## SiH₃CH₃ adsorbed on the Si-terminated (101̄2) face of NbSi₂ after preadsorption of 7.8 CH₃O species per nm², 1.53 nm² surface supercell
rev-vdW-DF2 results
remark: a rough estimate, and no saddle; the path's top lies elsewhere
energy for the molecule to squeeze through the adlayer, with the gas-phase molecule as zero: 0.53 eV

## Al₃YN₄ (Cm, No. 8), Nb substituting for Al, ordered alloy, Wyckoff position 2a, coordinated by 4 N at an average distance of 1.95 Å
DD-RSH-CAM results
remark: less sure for a partly filled d or f shell
trap level Et − Ev (+1/+2): 2.85 eV
trap depth Ec − Et (+1/+2): 1.41 eV
trap level Et − Ev (0/+1): 3.30 eV
trap depth Ec − Et (0/+1): 0.96 eV

## α-cristobalite SiO2(101) with 4.9 single silanols per nm², etch step (*NH)SiF3 + HF(g) → *NH2 + SiF4(g) (HF breaking the last Si-N back bond), 1.63 nm² cell
RPBE//r2SCAN+rVV10 results
remark: not checked against measurements; the reference surface relaxed to a lower form
adsorption energy E_ads before reaction (negative = exothermic): -0.23 eV
reaction energy ΔEr (free reactants → free products): -0.71 eV
E(separated products) − E(separated reactants) at the best site found: -0.76 eV
adsorbed product complex energy with respect to the isolated reactants: -0.44 eV
desorption energy E_des of the volatile product: -0.27 eV

## wurtzite ZnO, N substituting for O complexed with Na substituting for Zn, charge +2, spin 1, about C1 symmetry, nucleus: Zn with 3 O at 1.92 to 1.94 Å and 1 N at 2.10 Å, 2.1 Å from the atom with the most spin
PBEsol on HSE06 geometries results
CQ(⁶⁷Zn): 33.6 MHz
spin density integrated over the atom's Voronoi cell: 0.068 electrons

## TiSi2 (Cmcm), Pt migration by the vacancy mechanism, on Ti's site, paired with a vacancy of Ti, axes a < c < b
optB86b-vdW on r2SCAN geometries results
remark: not checked against measurements; activation energies built on it missed their lab check
migration barrier Em (∥ [001]): 3.82 eV
upper bound on the barrier to 3D long-range migration, Em: 5.81 eV
highest transition-state energy among the impurity hops, referenced to the ground-state impurity–vacancy complex: 3.82 eV

## corundum (Al₂O₃), Ir in an interstitial position, charge 0, spin 1/2, about C1 symmetry, nucleus: O with 4 Al at 1.91 to 2.04 Å and 1 Ir at 2.36 Å, 2.36 Å from the atom with the most spin
HSE results
remark: this charge is never the stable one
isotropic part of the ¹⁷O hyperfine tensor: -69.4 MHz
¹⁷O dipolar hyperfine coupling T (A∥ = a_iso + 2T): -9.86 MHz
¹⁷O nuclear quadrupole coupling e²Qq/h: 2.12 MHz
EFG asymmetry parameter η: 0.67
spin density integrated over the atom's Voronoi cell: 0.069 electrons
s-orbital spin population in the atom's PAW sphere: 0.008 electrons

## (0001) surface of ruthenium with every fcc hollow occupied by one hydrogen atom, C atom (in a molecule with no bond to the surface; bonded to 3 H and Si; one of 3 alike) of intact adsorbed SiMe3(NMe2), surface coverage 0.99 nm⁻²
r2SCAN ΔSCF on r2SCAN+rVV10 geometries results
remark: not checked against measurements
initial-state term of the carbon 1s core-level shift (CLS) after adding the adsorbate-free surface's work function, taking carbon bonded to 3 H and Si in an isolated (CH₃)₃SiN(CH₃)₂ molecule as zero: 0.51 eV

## Ge(111), with one H on each top Ge atom, etch step (*Ge)SiH3 + HCl(g) → *GeH + SiH3Cl(g) (HCl breaking the last Si-Ge back bond), 1.25 nm² cell
HSE06-D3(BJ)//r2SCAN+rVV10 results
remark: not checked against measurements
adsorption energy E_ads before reaction (negative = exothermic): -0.20 eV
reaction energy ΔEr (free reactants → free products): -0.30 eV
adsorbed product complex energy with respect to the isolated reactants: -0.60 eV
desorption energy E_des of the volatile product: 0.30 eV

## amorphous HfO₂ on an amorphous InGa₃Zn₂O₈ substrate, O atom (bonded to 2 Ga at 1.81 to 1.89 Å and 1 Zn at 1.92 Å; 3.8 Å from the defect's centre; 5.7 Å into the amorphous InGa3Zn2O8 from the other interface) at an O vacancy with added 2 H (charge +2; 5.9 Å into the amorphous InGa3Zn2O8 from the interface) in a stack
HSE results
remark: one small model of the interface; includes a wider rearrangement of the stack; atoms move off their sites; the passivant doesn't stay bonded at the defect
ground-state intrinsic atomic orbital (IAO) charge on the oxygen atom: -0.94 e

## clean Pt(111), ordered monolayer of the amine C8H19N (R-NH2 → RNH2*, R = octyl), 3.75 molecules/nm², 1 per cell
rev-vdW-DF2 results
number of gauche dihedrals in the tail chains: 0 per cell
mean count of surface attachment bonds: 1 per molecule
bond distance between the adsorbate N and the surface Pt: 2.15 Å

## wurtzite GaN (P6₃mc, No. 186), Ir substituting for Ga, charge 0, spin 1, about Cs symmetry, nucleus: Ga with 4 N at 1.94 to 1.96 Å, 3.22 Å from the atom with the most spin, mean of 2 alike
HSE results
e²qQ/h for ⁶⁹Ga: 5.11 MHz
EFG asymmetry parameter η: 0.68
spin density integrated over the atom's Voronoi cell: 0.008 electrons
s-orbital spin population in the atom's PAW sphere: 0.003 electrons
p contribution to the site's PAW-sphere spin magnetisation: 0.005 electrons
Nd↑ − Nd↓ in the atom's PAW sphere: 0.001 electrons

## zinc-blende ZnS (F-43m), Cr on Zn's site
DD-RSH-CAM results
remark: less sure for a partly filled d or f shell; this method missed its lab check
trap level Et − Ev (0/+1): 0.99 eV
trap depth Ec − Et (0/+1): 3.10 eV
trap level Et − Ev (-1/0): 3.46 eV
trap depth Ec − Et (-1/0): 0.63 eV
measured: ZnS (phase not stated): defect level above the valence band 1 eV (for Cr, single donor (0/+)), defect level above the valence band 1 eV (for Cr, donor (0/+), substitutional on cation site), defect level above the valence band 2.78 eV (for Cr, single acceptor (0/-), optical value), defect level above the valence band 2.48 eV (for Cr, acceptor (-/0), substitutional on cation site)

## bare β-Si3N4(0001), Si atom (bonded to 3 C and N; Si-C 1.85 to 1.89 Å, Si-N 1.89 Å) of intact adsorbed SiMe3(NHSiMe3), coverage 0.67 per nm²
PBEsol ΔSCF on r2SCAN+rVV10 geometries results
remark: its lab check passed, but had no case like this; the surface is metastable, as it has a lower form; at best metastable, as a reacted form is lower
Si 2p3/2 binding energy (referenced to the vacuum level of the adsorbate-free surface, calibrated to one measured line): 107.23 eV
Si 2p3/2 core-level shift with respect to the substrate line: 0.51 eV

## HBr adsorbed on AlN(101̄0) with one OH on each top Al and one H on each top N, molecular adsorption, coverage 1.08 nm⁻²
rev-vdW-DF2//r2SCAN+rVV10 results
remark: not checked against measurements; the surface is metastable, as it has a lower form; at best metastable, as a reacted form is lower in r2SCAN+rVV10
adsorption energy, defined as E(adsorbate/surface) − E(surface) − E(free adsorbate): -0.22 eV

## SiH3CH3 adsorbed on Si-terminated PtSi(011) (axes b < a < c) precovered with 5.1 F per nm², 1.58 nm² cell
rev-vdW-DF2 results
remark: this method missed its lab check on clean surfaces; it may split as it lands
energy of adsorption (negative = exothermic): -0.40 eV

## SiICH₂CHCH₂_ad → CH₂CHCH₂_ad + SiI_ad on NiSi(010) (Ni/Si-term., b < a < c)
optB88-vdW//rev-vdW-DF2 results
remark: the same calculation in rev-vdW-DF2 missed its lab check; the saddle has no imaginary mode on a rigid slab; the barrier may be too low, as DFT didn't follow the whole path
reaction barrier measured from the adsorbed reactant: 1.03 eV

## reaction AlH3(N(CH3)3)* → AlH3* + N(CH3)3* on Al/Ni-terminated NiAl(110) precovered with 3.2 PF3 per nm², 0.94 nm² surface supercell
rev-vdW-DF2 results
remark: this method missed its lab check on clean surfaces' barriers; no saddle was found on the path
E_max(proposed path) − E(adsorbed reactant): 1.00 eV
E_max(proposed path) − E(gas-phase reactant): -1.07 eV

## reaction Al(hfac)I2* → Al(hfac)I* + I* on Al/Cu-terminated θ-CuAl2(101), hfac: hexafluoroacetylacetonate
rev-vdW-DF2 results
remark: this method missed its lab check
reaction barrier measured from the adsorbed reactant: 0.12 eV
apparent activation energy relative to the gas-phase reactant: -1.76 eV

## clean Al(111), O atom (in C12H10Co2O6; bonded to C; one of 4 alike) of reacted dicobalt hexacarbonyl tert-butylacetylene (rearranged), surface coverage 0.91 nm⁻²
r2SCAN ΔSCF on r2SCAN+rVV10 geometries results
remark: not checked against measurements; other products may be lower
ΔEB(O 1s) + Φ(adsorbate-free surface), relative to gaseous Co2(CO)6(HC≡CtBu), O bonded to C: -2.51 eV
initial-state part of the O 1s shift (relative to O bonded to C in gaseous CCTBA, after adding the adsorbate-free surface's work function): -0.55 eV
final-state (screening) part of the O 1s shift (relative to O bonded to C in gaseous CCTBA, after adding the adsorbate-free surface's work function): -1.96 eV

## bare buckled-dimer Si(100), p(2×2) cell, following iodine adsorption to 10.2 × 10¹⁴ cm⁻², reaction HI(g) → I(surface) + 1/2 H2(g), surface unit cell of 1.18 nm²
r2SCAN+rVV10 results
remark: this method missed its lab check on metals; a rebuilt layer, which a real surface needn't reach
coverage-averaged reaction energy, 0 → this coverage: -1.27 eV

## amorphous Ga-Zn oxide (Ga:Zn = 5:1), Ga atom (bonded to 4 O; to 5 O without the defect; 3.51 Å from the defect) at an O vacancy holding two H (charge 0; as two H on metals; the missing O was bonded to 3 Ga; nearest metals Ga at 1.7 Å, Ga at 1.9 Å, Ga at 2.0 Å, Ga at 3.2 Å and Zn at 3.2 Å)
r²SCAN results
remark: not checked against measurements; a learned potential made the glass; includes a lasting rearrangement of the glass; with the core hole its sign may differ
initial-state ΔBE(Ga 1s) vs. the Ga mean in the defect-free film: 0.77 eV
Ga 1s binding energy shift without final-state effects, relative to the same atom in the absence of the defect: 0.90 eV

## amorphous oxide of In and Zn in the atomic ratio 1:1, O atom (bonded to 1 In and 3 Zn; 3.43 Å from the defect) at an O vacancy (charge 0; the missing O was bonded to 1 In and 2 Zn; nearest metals In at 1.2 Å, Zn at 1.8 Å, Zn at 1.8 Å, In at 3.4 Å and Zn at 3.5 Å)
HSE06 on r2SCAN geometries results
remark: such values missed their lab check; a learned potential made the glass
¹⁷O quadrupole coupling C_Q (eQV_zz/h): -2.23 MHz

## tetragonal TiSrO₃, Cd substituting for Ti, charge -2, atom: O with 1 Ti at 1.81 Å, 1 Cd at 2.16 Å and 4 Sr at 2.51 to 3.11 Å, 2.2 Å from the defect
PBEsol ΔSCF on r2SCAN geometries results
remark: such values missed their lab check
O 1s binding energy shift with respect to the corresponding site in the pristine bulk: -0.11 eV
O 1s BE shift referenced to the mean over O sites in the pristine host: -0.11 eV

## the aqueous cleavage of the Si-Ge bond of SiF3-Ge(SiH3)3 (a cluster model of SiGe) by HF, 3 further explicit waters, etchant at 1 mol/L, an alternative to the lowest path found, associative path
ωB97M-V/SMD//B3LYP-D4 results
remark: this method missed its lab check; ωB97M-V's barriers for Ge and SiGe are far above those from measured etch rates
free energy of activation ΔG_act (25 °C, max. rise from reactants or any prior minimum): 71.3 kJ mol⁻¹